{"compound": "(110)-oriented TiW2Mn surface", "space_group": "F-43m, #216", "system": "8.6-Å-thick slab", "method": "rMS-RPBEl", "computed bandgap [eV]": 0.00}
{"compound": "Ti7Rh", "space_group": "Immm, #71", "method": "HISS", "computed bandgap [eV]": 0.00}
{"compound": "reidite (ZrSiO4)", "space_group": "I41/a", "experiment": "ZrSiO4 (amorphous): band gap = 6.0 eV", "method": "HSE06", "computed largest spacing between adjacent energy levels near the Fermi level [eV]": 6.036, "computed E_LUMO − E_HOMO [eV]": 6.036}
{"compound": "plutonium(III) bromide (PuBr3)", "space_group": "P63/m, #176", "method": "BEEF-vdW", "net spin moment [μB/atom]": 1.25}
{"compound": "Ni2ZnAl2", "space_group": "P4/mbm", "method": "PET-OMat-S (machine-learned potential)", "ΔHf [eV/atom]": -0.44}
{"compound": "Hf2N2Se", "space_group": "P63/mmc, #194", "system": "Ge_{N}, 1 of 16 replaced", "method": "r2SCAN", "total spin magnetic moment of the cell [μB]": 1, "maximum atom-resolved spin moment [μB]": 0.203}
{"compound": "(100)-oriented GeSi2 surface", "space_group": "P21/m, #11", "system": "film thickness: 11.0 Å, termination: H", "method": "rev-vdW-DF2", "computed bandgap [eV]": 1.15}
{"compound": "Hf2TiGe2", "space_group": "P4/mbm, #127", "method": "LDA", "remark": "doubtful: it includes the strain energy of another functional's geometry", "ΔHf [eV/atom]": -0.74}
{"compound": "TiTaMo3", "space_group": "Fmm2, #42", "method": "EAM (force field)", "remark": "without LO-TO splitting", "ω_max(Γ) [cm⁻¹]": 279}
{"compound": "SrAcO2I", "space_group": "I4mm, #107", "method": "RS-DDH", "computed largest spacing between adjacent energy levels near the Fermi level [eV]": 5.074, "computed E_LUMO − E_HOMO [eV]": 5.074}
{"compound": "ZrTiCoGe", "space_group": "Pmc21", "method": "MS-B86bl", "remark": "doubtful: it includes the strain energy of another functional's geometry", "Zr2CoGe–Ti2CoGe mixing energy (Pmc21 endmembers as reference) [meV atom⁻¹]": 23.08}
{"compound": "(001)-oriented YNiGe2 surface", "space_group": "Cmcm, #63", "system": "4.1-Å-thick slab", "method": "r2SCAN", "electron work function [eV]": 4.35}
{"compound": "Co3Ag2Cu2", "space_group": "I4mm", "system": "(100) surface, 6.6 Å film", "method": "MACE-MPA-0 (machine-learned potential)", "surface energy σ [J/m^2]": 1.40}
{"compound": "(001)-oriented VNbO4 surface", "space_group": "C2/m, #12", "system": "6.2-Å-thick slab", "method": "HSE06", "net spin moment [μB/atom]": 0.33}
{"compound": "ErTiGe", "space_group": "P4/nmm", "system": "(100) surface, 4.0 Å film", "method": "PBEsol+DMFT", "maximum long-time d-shell magnetic moment in the paramagnetic phase [μB]": 0.653, "max. instantaneous d moment [μB]": 1.741, "effective mass enhancement": 1.455}
{"compound": "zinc-blende MgSe", "space_group": "F-43m", "system": "Cr substituting for Mg, 1 in 27", "method": "PET-OMat-S (machine-learned potential)", "substitution energy [eV]": 2.64}
{"compound": "BaSrZnP2", "space_group": "Cmc21, #36", "method": "PET-MAD-S 1.6 (machine-learned potential)", "bulk modulus K [GPa]": 47}
{"compound": "CoPdSb2", "space_group": "P-3m1", "method": "rev-vdW-DF2", "density of states within about 0.2 eV of the Fermi energy [states/eV per atom]": 0.628, "Fermi velocity averaged over the Fermi surface [10⁵ m/s]": 4.927}
{"compound": "monoclinic scandium sesquioxide", "system": "Se_{O} (site 3 of 5), 1 of 27 replaced", "experiment": "undoped Sc2O3 (Ia-3): band gap = 6.0 eV (approximate)", "method": "r2SCAN0", "computed largest spacing between adjacent energy levels near the Fermi level [eV]": 4.957, "computed E_LUMO − E_HOMO [eV]": 4.957}
{"compound": "Cs4Sn2BrCl3I4", "space_group": "C2/m, #12", "method": "HSE06", "ΔHf [eV/atom]": -1.47}
{"compound": "L12 TiAl3", "space_group": "Pm-3m", "system": "Mg substituting for Al, 1 in 24", "method": "PET-MAD-S 1.6 (machine-learned potential)", "substitution energy [eV]": 0.65}
{"compound": "(100)-oriented SrScPt2Zn surface", "space_group": "I-4m2, #119", "system": "8.3-Å-thick slab", "method": "r2SCAN", "computed bandgap [eV]": 0.00}
{"compound": "Ag2In", "system": "(001)-oriented film, ~12 Å slab cut parallel to {0001} of the hexagonal parent structure, with Ga occupying the outermost In sites", "method": "HSE06", "computed bandgap [eV]": 0.00}
{"compound": "TaSn4S6Se4", "space_group": "P3m1", "system": "P substituting for S (site 6 of 6), 1 in 18", "method": "r2SCAN+D3(BJ)", "substitution energy [eV]": 2.23}